CeH2P2O6 (space group P-3m1), sheet, 1 layer
functional: HISS
ionization energy: 8.5 eV

dilithium oxide (Li$_{2}$O) (space group P4$_{2}$/mnm, tetragonal), (0 0 1) surface, 18.4 Å thick
functional: SCAN
ionization energy: 5.2 eV

Cd$_{4}$HgO$_{5}$ (space group C2/m, monoclinic), (1 0 0) surface, 4.8 Å thick
functional: r2SCAN
ionization energy: 4.7 eV

NaGdSe2 (space group R-3m), (11-20) surface, 4.1 Å film
functional: PBEsol+D3(BJ)+U+SOC
ionization energy: 5.4 eV

AgBS2, (100) film, about 13 Å thick (on the ordered crystal's own axes), with O for the outermost S
functional: SCAN+rVV10
ionization energy: 5.9 eV

AgBiSF2 (space group Cmcm), (100) surface, 7.6 Å film
functional: r2SCAN+D3(BJ)
ionization energy: 6.3 eV

RaO, (11-20) film, about 12 Å thick, with Ba for the outermost Ra
functional: r2SCAN
ionization energy: 2.1 eV

La$_{2}$Sb$_{2}$Y (space group P4/mbm, tetragonal), (1 0 1) surface, 7.7 Å thick
functional: optPBE-vdW
ionization energy: 3.5 eV

ZrF4 (space group P21/c), (001) surface, 3.8 Å film
functional: PBEsol
ionization energy: 10.3 eV

monoclinic Cu$_{2}$S$_{3}$Si, (0 1 0) surface, 5.5 Å thick
functional: HSE06
ionization energy: 6.1 eV

Bi$_{5}$SbSe$_{3}$Te$_{6}$, 2D slab
functional: HSE06
remark: doubtful
ionization energy: 5.8 eV

BeGeN$_{2}$, thin film exposing the (110) face, approximately 7 Å thick, indexed in the ordered unit cell, with Mg on the outermost Be sites
functional: HISS+SOC
ionization energy: 5.6 eV

Ag$_{3}$AuSe$_{2}$ (space group R32, rhombohedral), (10-10) surface, 4.2 Å thick
functional: LDA
ionization energy: 5.6 eV

HgTe$_{4}$Zn$_{3}$ (space group Cm, monoclinic), (0 1 0) surface, 6.5 Å thick
functional: BEEF-vdW
ionization energy: 5.4 eV

pyrite-type N$_{2}$Si, (1 1 0) surface, 6.3 Å thick
functional: BEEF-vdW
ionization energy: 5.9 eV

Ag2CdGeS4 (space group I-42m), (100) surface, 8.4 Å film
functional: HSE12
ionization energy: 6.7 eV

S$_{8}$Sn$_{3}$Ti (space group P2/m, monoclinic), 2D slab, 2 layers thick
functional: LDA
ionization energy: 6.6 eV

cadmium monoxide (CdO), thin film exposing the (101) face, ≈10-Å-thick layer
functional: WC
ionization energy: 5.8 eV

Al$_{2}$AsBP$_{2}$ (space group I-4m2, tetragonal), (1 0 0) surface, 7.3 Å thick
functional: r2SCAN+D4+SOC
ionization energy: 5.1 eV

Hf$_{3}$S$_{8}$Ti (space group R-3m, rhombohedral), 2D slab, 1-layer-thick film
functional: LDA
ionization energy: 6.4 eV

GeN$_{2}$OTi (space group Cc, monoclinic), (0 1 0) surface, 12.0 Å thick
functional: PBEsol
ionization energy: 5.3 eV

MgZnSe2 (space group Pmn21), (100) surface, 4.1 Å film
functional: HSEsol
ionization energy: 6.8 eV

Y3Sc2InN6 (space group Cmmm), (010) surface, 14.2 Å film
functional: PBEsol
ionization energy: 3.4 eV

CdPb$_{2}$STe$_{2}$ (space group P-3m1, trigonal), (11-20) surface, 10.8 Å thick
functional: EV93
ionization energy: 4.3 eV

SbSe$_{2}$, 2D slab
functional: LDA
ionization energy: 5.2 eV

Br$_{2}$Cs (space group I4/mmm, tetragonal), (1 1 0) surface, 10.3 Å thick
functional: PBEsol
ionization energy: 5.6 eV

RhAlCl6, 2D sheet
functional: GAM
ionization energy: 7.0 eV

CdTe$_{4}$Zn$_{3}$ (space group Cm, monoclinic), (0 1 0) surface, 4.4 Å thick
functional: PBEsol
ionization energy: 5.4 eV

AsCsPb (space group R3m, rhombohedral), (0 1 0) surface, 19.6 Å thick
functional: SG4
ionization energy: 2.6 eV

Bi$_{2}$CaF$_{8}$, thin film exposing the (100) face, approximately 8 Å thick, indexed in the ordered unit cell, with H on the outermost F sites
functional: PBEsol
ionization energy: 5.8 eV

SeTe$_{4}$Zn$_{5}$ (space group Cm, monoclinic), (0 1 0) surface, 4.2 Å thick
functional: PBEsol
ionization energy: 5.4 eV

AlN$_{5}$Sc$_{2}$Y$_{2}$ (space group C2/m, monoclinic), (1 0 0) surface, 14.1 Å thick
functional: HSE12s
ionization energy: 2.9 eV